Calculations on S_Te⁰ (site 1 of 3) in In8Te3Se4S (space group #6) (32-atom cell, from the pure elements) with r2SCAN+D3(BJ) yield a formation energy of -0.58 eV.

With HSE06, we obtain for a film, in (010) orientation, of Hf2Co2Zn (about 10 Å thick (on the ordered crystal's own axes), with Ni for the outermost Co) a calculated band gap of 0.00 eV.

Calculations on FrZnBi(11-20) surface (space group #187) (4.7 Å film) with r2SCAN yield a calculated band gap of 1.29 eV.

Calculations on SrCuAs(11-20) surface (space group #187) (6.2 Å film) with PET-OMat-S (machine-learned potential) yield a surface energy of 0.84 J/m2.

With PBEsol, we obtain for AgSnInSe3(110) surface (space group #63) (11.3 Å film) an ionization potential of 5.33 eV.

With r2SCAN, we obtain for Se substituting for Te in a sheet of Li2TeI6 (1 in 7) an ionization potential of 6.60 eV.

With HSE06, we obtain for FePdP(100) surface (space group #129) (5.4 Å film) (remark: doubtful: it includes the strain energy of another functional's geometry) a surface energy of 0.35 J/m2.

Calculations on NaO (space group #194) with PBEsol yield a calculated band gap of 1.82 eV.